First-principles data

DFT (r2SCAN) predicts that Mo₆VW₅ (space group Immm) has a mean Bader charge on vanadium atoms of 0.82 e, a mean Bader charge on tungsten atoms of -0.12 e and a mean Bader charge on molybdenum atoms of -0.04 e. DFT (r2SCAN) predicts that Ca2Ir2InGa3 (space group Cm) has an unscreened plasma frequency of 4.57 eV, a square root of the mean-square Fermi velocity of 5.73 ×10⁵ m/s, a λ × ρ0 of 14.4 ×10⁻¹⁶ Ω m², a min. plasma freq. of 2.85 eV, a plasma frequency along the direction where it is highest of 5.25 eV and an electrical resistivity times electron mean free path (ρ·λ) for transport along the best axis of 10.7 ×10⁻¹⁶ Ω m². DFT (r2SCAN) predicts that IrLa₂Sn₂ (space group C2/m) has a formation energy from the elements of -0.88 eV/atom. DFT (r2SCAN) gives F₅RhSr (space group P2₁/c) an average electron effective mass of 7.00 m_e. r2SCAN+rVV10 gives Sr2InBi2 (space group Cmc21) an interband part of Im ε(ω) at a photon energy of 3 eV of 16 and an interband part of Im ε(ω) at a photon energy of 5 eV of 5.4. hybrid DFT (HSE06) gives CsS₈Sc₅ (space group C2/m) a calculated energy band gap of 2.54 eV. DFT (r2SCAN) predicts that As₃CuPd₄Y₂ (space group P4̄m2) has a ⟨V_Bader⟩(Y) of 16.0 Å³, a ⟨V_Bader⟩(Pd) of 19.0 Å³, a ⟨V_Bader⟩(Cu) of 13.9 Å³ and a ⟨V_Bader⟩(As) of 19.5 Å³. DFT (r2SCAN) gives As₂CaMn₂ (space group I4/mmm) a dNN(Mn–As) of 2.52 Å and a dNN(Ca–As) of 3.28 Å.